Computed values

We ran rev-vdW-DF2 on a S_Br center in Br6HfV (space group P-31m) (substituted fraction x = 1/18) and found that its net spin moment of the cell is 7.997 μB and its largest spin moment on one atom is 2.433 μB. We ran DFT-PBEsol on the (010) surface of anti-PbCl2-type Rb2Te (slab thickness = 11.0 Å) and found that its electron affinity is 1.67 eV. Experimentally, Rb2Te (phase not stated) has an electron affinity of 0.5 eV. We ran hybrid DFT (HSE06) on the (100) surface of Pd3Pt (space group I4/mmm) (slab thickness = 3.9 Å) and found that its density of states within about 0.2 eV of the Fermi level is 1.030 states/eV per atom. When a F_i^0 center in ordered HgS0.5Te0.5 (space group I-42d) (supercell of 32 atoms) is calculated with DFT (LDA), the computed gap between filled and empty levels is 0.000 eV. We ran hybrid DFT (HSE06) on an Al_Ge center (next to 1 Ge, 4 Si, 1 V and 4 W) in Ge3Si3VW2 (space group I4mm) (substituted fraction x = 1/12) and found that its density of states within about 0.4 eV of the Fermi level is 0.232 states/eV per atom. We ran PBEsol+SOC on Ir3Mn (space group P63/mmc) (remark: not the ground state) and found that its density of states within about 0.4 eV of the Fermi level is 1.060 states/eV per atom, its largest spin moment on one atom is 2.279 μB and its largest orbital moment on one atom, in size is 0.152 μB. We ran DFT (r2SCAN) on Ge2SSn2Te3 (space group R3m) and found that its lattice constant a is 4.233 Å and its lattice constant c is 44.37 Å. We ran M06-SX on a B_Be center (site 1 of 3) in Be3SeTe5Zn3 (space group P3m1) (substituted fraction x = 1/9) and found that its computed widest gap near the Fermi level is 1.227 eV, its computed gap between filled and empty levels is 0.000 eV, its net spin moment of the cell is 1 μB and its largest spin moment on one atom is 0.165 μB. When a neutral O vacancy (site 2 of 4) in CdZn6O7 (space group Imm2) (28-atom cell, from the pure elements) is calculated with hybrid DFT (HSE06), the defect formation energy is 4.08 eV. We ran DFT (r2SCAN) on Al2Ba3GeSi (space group Imm2) and found that its density of states within about 0.2 eV of the Fermi level is 0.385 states/eV per atom. When Sr2CoPtO6 (space group I4/m) is calculated with DFT (LDA), the net moment is 0.28 μB/atom. We ran DFT-PBEsol on the (100) surface of ordered In0.2Ga0.8Sb (space group I-4) (slab thickness = 9.8 Å) and found that its surface energy is 0.64 J/m2.